Q: What does GFN1-xTB (tight binding) give for Si11C (Pmm2)?
A: The computed energy separation between the highest filled and lowest empty states is 0.000 eV.

Task: estimate the GAM result for Ir substituting for Co in TiCo (Pm-3m) (1 in 16).
Answer: electronic DOS in a window of about ±0.4 eV centered on the Fermi energy 0.959 states/eV per atom, spin polarization near the Fermi level 36.47 %, net spin magnetic moment per cell 14.25 μ_B and maximum local spin moment 1.208 μ_B